First-principles data

| compound | symmetry | functional | magnetization M [Bohr magnetons per atom] | expt. |
|---|---|---|---|---|
| Co11TiY | Imm2, orthorhombic | r²SCAN | 1.34 | Co11TiY (ThMn12 type, I4/mmm): saturation moment per atom = 1.35 μB (average per 3d transition metal atom) |
| FeHf2Mn | Fm-3m, cubic | r²SCAN | 0.93 | - |
| MnNb5 | P4/mmm, tetragonal | r²SCAN | 0.21 | - |
| CCrGaMo | P-6m2, hexagonal | r²SCAN | 0.52 | - |
| FeGa2Ir3 | P4/mmm, tetragonal | r²SCAN | 0.73 | - |
| C18H22CuN4O8 | P-1 | r²SCAN+rVV10 | 0.02 | - |
| Mn2FeO4 | I41/amd | r²SCAN+U | 0.57 | Mn2FeO4 (spinel): saturation moment per atom = 0.221 μB |
| CsEuHgSe3 | Cmcm, orthorhombic | r²SCAN+rVV10 | 0.00 | - |
| NiPtRhZn | F-43m, cubic | r²SCAN | 0.48 | - |
| CoF7Fr3 | Pbam, orthorhombic | r²SCAN+U | 0.09 | - |
| Sn7Ti10 | P-31m, trigonal | r²SCAN | 0.00 | - |
| CrMnTiW | F-43m, cubic | r²SCAN | 0.20 | - |